ScZrNi2 (Amm2, No. 38) / vdW-DF-cx / volume: 16.1 Å³/atom
Al3Te2Se (C2/m, No. 12) / LDA (remark: doubtful: the cell and its end members may not have kept one structure) / energy of mixing from AlTe and AlSe in the Fm-3m structure: 15.74 meV/atom
Lu2N (R-3m), on the lattice of Sc2N / r2SCAN+SOC / theoretical band gap: 0.00 eV
SnS2 (tin(IV) sulfide) (R-3m, No. 166), +4.5% axial strain in the [1-100] direction / HSE06+D3(BJ) / volume: 22.2 Å³/atom
ordered In0.25Al0.75Sb (Pmm2, No. 25), [100] axis strained by +1.6%, remaining dimensions unchanged / r²SCAN (remark: without LO-TO splitting) / highest zone-center phonon frequency: 324 cm-1
SrPdIn (C2/m, No. 12) / SG4 / theoretical band gap: 0.00 eV
TaRu2Si (P4/mmm), on the lattice of WRu2Si / LDA / density of states within about 0.2 eV of the Fermi level: 0.698 states/eV per atom / mean Fermi velocity: 5.067 10⁵ m/s
SrO3 (Aea2, No. 41), 15 GPa / r2SCAN+D4 / mean electronic relative permittivity: 3.104 / long-wavelength refractive index (mean over directions): 1.762